| Crystal | Case | Theory | Remark | Result |
|---|---|---|---|---|
| surface reaction Ti(CH3)Cl3(ads) + SiCl3(ads) → Ti(CH3)Cl2(ads) + SiCl4(ads) on Si-terminated C54 TiSi2(111) | - | r²SCAN+rVV10//rev-vdW-DF2 | the same calculation in rev-vdW-DF2 missed its lab check; only an estimate, as no saddle converged | activation barrier from the separately adsorbed reactants 1.39 eV |
| an intermediate of the gas-phase ligand exchange IrCl(CO)3 + AlH(CH3)2 → IrH(CO)3 + Al(CH3)2Cl | singlet, with both the old and the new bonds, off the path | ωB97X-D3(BJ) | - | entropy at 298 K and 1 bar relative to the separated reactants -177.9 J/(mol K); Ir-Al distance (additional bond between the two reactants) 2.75 Å; Ir-Al Mayer bond order (additional bond between the two reactants) 0.20; total Hirshfeld charge on the first reactant's atoms 0.00 e |
| gas-phase oxidative addition Rh(C2H4)(acac) + CH3CH2I → Rh(C2H4)(C2H5)(acac)I | acac: acetylacetonate | ωB97M-V//ωB97X-D3(BJ) | - | Eckart tunneling factor at the highest transition state (100 °C) 1; Eckart tunneling factor at the highest transition state (200 °C) 1; Eckart tunneling factor at the highest transition state (300 °C) 1; Eckart tunneling factor at the highest transition state (400 °C) 1 |
| amorphous oxide with a metal composition of In:Ga:Zn = 1:3:6 | Zn atom (bonded to 3 O; to 4 O without the defect; 2.34 Å from the defect) at an O vacancy (charge 0; the missing O was bonded to 1 Ga and 3 Zn; nearest metals Zn at 1.5 Å, Ga at 1.5 Å, Zn at 2.0 Å, Zn at 2.3 Å and Zn at 3.4 Å) | r2SCAN | not checked against measurements; a learned potential made the glass; with the core hole its sign may differ | initial-state Zn 1s binding-energy shift (relative to its element's mean in the defect-free film) 0.66 eV; initial-state Zn 1s binding-energy shift (relative to the same atom without the defect) 0.88 eV |
| Si2Cl6 on the bare p(2×2)-reconstructed Ge(100) surface with buckled dimers | coverage 0.78 per nm², intact | RPBE-D3//r²SCAN+rVV10 | the same calculation in r2SCAN+rVV10 missed its lab check; at best metastable, as a reacted form is lower in r2SCAN+rVV10 | adsorption energy (negative if bound) -0.40 eV |
| bare Cu(111) | inhibitor layer of pinacolborane (bound by HBpin → BC6H12O2* + ½ H2), 1.48 nm² cell | rev-vdW-DF2//r²SCAN+rVV10 | r2SCAN+rVV10 missed its lab check on layers' densities and losses | reaction energy per added molecule (from 0 to 0.7 per nm²) -0.21 eV; reaction energy per added molecule (from 0.7 to 1.3 per nm²) -0.33 eV; reaction energy per added molecule (from 1.3 to 2 per nm²) -0.26 eV; reaction energy per added molecule (from 2 to 2.7 per nm²) -0.22 eV; reaction energy per added molecule (from 2.7 to 3.4 per nm²) 3.14 eV |
| bare amorphous InGaZnO4 | reaction AlMe2* → AlMe* + Me* (further dissociation; following AlMe3 → AlMe2* + Me*; the grafted Al is bonded to two O of the surface), 1.16 nm² cell | RPBE//r²SCAN+rVV10 | not checked against measurements; one patch of a glass that a learned potential made | reaction energy -0.83 eV |
| freestanding Hf0.5Zr0.5O2 membrane with (111) faces and 5 cation layers, derived from the polar oIII polymorph (Pca2_1) | polar axis c, Hf and Zr in alternate planes, with 1 H2O taken up on each face and 1 × (H⁺ taken off on the positive face and H⁺ added on the negative face) per 45 Å² cell | r²SCAN+rVV10 | not checked against measurements; sensitive to the arrangement of H; the k-mesh can miss a band edge | ionisation energy (polarization's positive face) 6.58 eV; ionisation energy (polarization's negative face) 5.90 eV; electron affinity (polarization's positive face) 2.46 eV; electron affinity (polarization's negative face) 1.78 eV; calculated band gap (counting any surface states) 4.11 eV |